Calculated properties

L11 PtAg in R-3m | PET-MAD, in a cluster expansion on structures that the potential relaxed and DFT didn't | order–disorder temperature T_OD from a cluster expansion (CE) of ML-potential energies: 910 K | temperature for complete loss of chemical long-range order from an MLIP cluster expansion (CE): 960 K | proportion of antisites at 1000 K predicted by a cluster expansion of machine learning interatomic potential energies: 50 % | E_ord (MLIP-CE): 63 meV per atom